[PBEsol] amorphous SiO2 with 4.1 OH per nm², band of the Si-O stretch of OH bonded to Mo and Si (one mode per cell) at the reacting site before the step O-H* + O-MoCl4* → (O)2MoCl3* + HCl (earlier: MoCl5 binds at O-H and loses Cl as HCl), 1.5 nm² cell (remark: one small patch, and a learned potential made the glass): mean length of the bonds involved in the stretch = 1.674 angstrom